First-principles data

Sr2NF (strontium nitride fluoride) (R-3m), (11-20)-oriented surface, thickness t = 5.7 Å by PBE => electron affinity (EA) 2.4 eV
LiH (Fm-3m), (110) surface, 4.2 Å film by PBE+D4 => surface energy σ 1.0 J m-2
PbSi3C3Sn (P3m1), two-dimensional structure, thickness 1 layer by r2SCAN => computed band-gap energy 0.0 eV
InAlTe3 (Cm) by PET-OMat-S (machine-learned potential) (remark: doubtful: it includes the strain energy of another functional's geometry) => heat of formation -0.3 eV per atom
(110)-oriented RuIrSi2 surface (P4/mmm), thickness t = 19.0 Å by r2SCAN+SOC (remark: doubtful: it includes the strain energy of another functional's geometry) => surface energy σ 0.5 J m-2
Pd2Ni2SiGe3 (Pm), Al_Si defect, substituted fraction x = 1/4 by r2SCAN => a-axis length 5.520 Å, b-axis lattice constant 3.464 Å, lattice parameter c 6.050 Å, average distance from the dopant site to its 8 nearest neighbors 2.581 Å, volume change per atom 0.250 %
(100)-oriented WTiO4 surface (I-4m2), thickness t = 7.9 Å by r2SCAN => computed band-gap energy 0.0 eV
Sr5CdO6 (Pmmm) by PBEsol => heat of formation -2.5 eV per atom
YbTlSSe (R3m), V_Tl^{0} defect, 28-atom host supercell, chemical potentials taken from the elemental phases by PBEsol (remark: doubtful) => formation energy E_f 1.4 eV
ordered ZrSe1.5S0.5 (Cm), two-dimensional structure, thickness 1 layer by optB86b-vdW => electron affinity (EA) 5.4 eV
A15 Nb3Pb (Pm-3n), In_Pb defect, x_In = 25% by PBE (remark: doubtful) => density of electronic states g(E) within roughly 0.4 eV on either side of the Fermi level 1.160 states/eV per atom
WMo2S6 (Cm) by HSE06@PBE => computed band-gap energy 1.3 eV
stannite CZGeS (I-42m), Cu_i^{0} defect, 32-atom host supercell, chemical potentials taken from the elemental phases by optB88-vdW (remark: doubtful: it includes the strain energy of another functional's geometry) => formation energy E_f 2.1 eV
(001)-oriented Mg4Sb2O surface (I4/mmm), thickness t = 14.4 Å by PBEsol => ⟨d_NN⟩ 2.401 Å, slab thickness between the outermost nuclei 11.63 Å, separation of the closest pair of atoms 2.157 Å
(11-20)-oriented PdNiAl3 surface (P3m1), thickness t = 6.1 Å by PBE (remark: doubtful: it includes the strain energy of another functional's geometry) => surface energy σ 1.6 J m-2
InGaCdO4 (Cm) by MACE-MPA-0 (machine-learned potential) => cell volume per atom 13 Å³ per atom
BaH2 (Pnma), (100) surface, 6.6 Å film by WC => computed band-gap energy 2.6 eV
InGaP2 (P3m1), (11-20) surface, 10.0 Å film by r2SCAN+D3(BJ) => electron affinity (EA) 3.8 eV
NbMoSe4 (Pmmn), sheet, 1 layer by PBE+D3(BJ) => vacuum work function 5.5 eV
face-centered cubic cobalt metal, Cu_Co defect, substituted fraction x = 1/27 by PBEsol => density of electronic states g(E) within roughly 0.4 eV on either side of the Fermi level 1.129 states/eV per atom, spin polarization ratio near the Fermi energy -64.91 %, total spin magnetic moment of the cell 42.18 μB, highest spin magnetic moment among all atomic sites 1.694 μB
Ga2Al2P3As (Cm) by PBE => cell volume per atom 22 Å³ per atom
In3Al2As4Sb (Cm) by PBEsol => harmonic average of the effective mass of holes over crystal directions 0.067 mₑ, VRH shear modulus G 29.41 GPa, polycrystalline Young's modulus (Hill) 75.74 GPa, VRH Poisson's ratio 0.288, Vickers hardness (empirical model) 4.441 GPa
ordered In0.75Al0.25N (Cm) by SevenNet-l3i5 (machine-learned potential) => heat of formation -0.3 eV per atom
In2AlAs3 (I-4m2), (100) surface, 4.2 Å film by LDA => electron affinity (EA) 3.9 eV
TiO2 (titanium(IV) oxide) (Pnma), V_O^{0} defect (2-fold site), O-rich limit, 24-atom supercell by r2SCAN+rVV10 (remark: doubtful: it includes the strain energy of another functional's geometry) => formation energy E_f 6.3 eV
MgSn3O4 (I4mm) by r2SCAN+D3(BJ) => harmonic average of the effective mass of holes over crystal directions 1.461 mₑ
PtAu (R-3m), N_i^{0} defect, 32-atom supercell by PBEsol => density of electronic states g(E) within roughly 0.4 eV on either side of the Fermi level 0.556 states/eV per atom
zinc-blende ZnS (F-43m), (110) surface, 3.9 Å film by HSE06@PBE => computed band-gap energy 3.9 eV [expt.: bulk ZnS (sphalerite, F-43m): band gap = 3.6 eV]
Hf2SnS6 (C2/m), two-dimensional structure, thickness 1 layer by r2SCAN+D3(BJ) => E_vac − E_VBM 6.9 eV
GeSi2C2Sn (P3m1), Al_Si defect (site 2 of 4), substituted fraction x = 1/12 by PBE (remark: doubtful: it includes the strain energy of another functional's geometry) => substitution energy 0.0 eV
LaCuOS (lanthanum copper oxysulfide) (P4/nmm), (100)-oriented surface, thickness t = 4.0 Å by RPBE => E_vac − E_VBM 4.1 eV
(001)-oriented Cu2Zn surface (Cmcm), thickness t = 3.7 Å by revPBE+D3(BJ) (remark: doubtful: it includes the strain energy of another functional's geometry) => surface energy σ 2.5 J m-2